cubic Ta4Ni3PtSi4 [P-43m]; DFT (r2SCAN); density 10.71 g/cm³; mean distance to the nearest neighbour 2.451 Å; lattice constant a 5.721 Å; mean distance from Pt to its 8 nearest neighbours 2.569 Å; mean distance from Ni to its 8 nearest neighbours 2.449 Å
monoclinic Pb3S2Te [C2/c], Ag-on-Pb substitution (site 1 of 2), 1 in every 18 substituted; DFT (r2SCAN); calculated widest gap near the Fermi level 0.903 eV; calculated gap between filled and empty levels 0.000 eV
hexagonal Sr5Bi3 [P63/mcm], Pb-on-Bi substitution, 1 in every 12 substituted; r²SCAN+SOC (remark: doubtful: it includes the strain energy of another functional's geometry); substitution energy 0.8 eV
tetragonal W2MoAl [P42/mmc], Cd-on-Al substitution, 1 in every 8 substituted; DFT-PBEsol; density of states within about 0.4 eV of the Fermi level 0.393 states/eV per atom